RPBE gives a single W adatom on Cu(111) under 1.5% of biaxial compression (remark: not checked against measurements) a hopping diffusion barrier in the easiest direction of 0.018 eV. r2SCAN ΔSCF on r2SCAN+rVV10 geometries predicts that a C atom (in C16H41N4Nb; bonded to 2 H, N and C; C-N 1.50 Å, C-C 1.51 Å) of reacted Nb(NtBu)(NEt2)3 (turned into C16H41N4Nb (with H2 from the slab, on O)) on (101) surface of α-cristobalite SiO2 with a single-silanol density of 4.9 nm⁻² (adsorbed at a surface density of 0.61 × 10¹⁴ per cm²) (remark: not checked against measurements; other products may be lower) has a core-level C 1s binding-energy shift (relative to C bonded to 2 H, N and C in gaseous Nb(NtBu)(NEt2)3) of -0.04 eV, an initial-state part of the C 1s shift (relative to C bonded to 2 H, N and C in gaseous Nb(NtBu)(NEt2)3) of 0.61 eV and a final-state (screening) part of the C 1s shift (relative to C bonded to 2 H, N and C in gaseous Nb(NtBu)(NEt2)3) of -0.65 eV. rev-vdW-DF2 gives Si2H6 on θ-TaN(0001), clean Ta-terminated slab (molecularly adsorbed at 1.12 per nm²) (remark: the same calculation in r2SCAN+rVV10 missed its lab check; partly dissociated, with a bond stretched by over 18%; the surface is metastable, as it has a lower form; at best metastable, as a reacted form is lower in r2SCAN+rVV10) an adsorption energy (negative if bound) of -5.23 eV. HSE06 gives a vacancy of Si next to interstitial Cl in diamond cubic Si [Fd-3m] (in its lowest form at each charge) (remark: the spin is unsure) a transition level above the valence band top at a hydrostatic volume change of -1.5% (+1/0) of 0.768 eV, a transition level above the valence band top at a hydrostatic volume change of +1.5% (+1/0) of 0.744 eV, a transition level above the valence band top at +2% biaxial strain in the (001) plane in the most favourable orientation (+1/0) of 0.611 eV, a transition level above the valence band top at -1% strain under uniaxial stress along [110] in the most favourable orientation (+1/0) of 0.719 eV and a transition level above the valence band top at +1% strain under uniaxial stress along [110] in the most favourable orientation (+1/0) of 0.709 eV.